When H2 I1 Tb1 [R-3m] is calculated with r²SCAN+rVV10, the formation energy is -1.1 eV atom⁻¹. When NaNiIrF6 [P-31c] is calculated with r²SCAN+U, the formation energy is -2.1 eV atom⁻¹. We ran r2SCAN on Au5 Bi2 Ge1 [Cm] and found that its formation energy is 0.1 eV atom⁻¹. When O2 Te1 V1 [C2/m] is calculated with r²SCAN+U+rVV10, the formation energy is -1.6 eV atom⁻¹. We ran r2SCAN on Na2MgGaF7 [Imma] and found that its formation energy is -3.2 eV atom⁻¹. We ran r²SCAN+U on Li3 Mn1 O12 V4 [P1] and found that its formation energy is -2.4 eV atom⁻¹. When C$_{28}$H$_{24}$N$_2$O$_4$S$_4$ [P-1] is calculated with r²SCAN+rVV10, the formation energy is -0.1 eV atom⁻¹. We ran r²SCAN+rVV10 on Sb1 Y3 [P4$_2$/n] and found that its formation energy is -0.7 eV atom⁻¹. When Ag1 Cl5 In1 [C2/c] is calculated with r²SCAN+rVV10, the formation energy is -1.0 eV atom⁻¹. We ran r2SCAN on Cu6 Mn1 Pd1 [P-6m2] and found that its formation energy is 0.0 eV atom⁻¹. We ran r²SCAN+rVV10 on Ag1 Cs1 La2 Se4 [Cmcm] and found that its formation energy is -1.8 eV atom⁻¹. When Ag3 Ca1 Pd2 [P6/mmm] is calculated with r2SCAN, the formation energy is -0.3 eV atom⁻¹. When Au1 Cs1 O2 [Cmcm] is calculated with r2SCAN, the formation energy is -0.9 eV atom⁻¹. When NaLi2PuBr8 [P-1] is calculated with r²SCAN+rVV10, the formation energy is -1.4 eV atom⁻¹. We ran r²SCAN+U on Cr3 Mn3 O16 Sn2 [Cm] and found that its formation energy is -1.8 eV atom⁻¹. We ran r2SCAN on Ge1 Sc1 Ti1 [P-62m] and found that its formation energy is -0.7 eV atom⁻¹.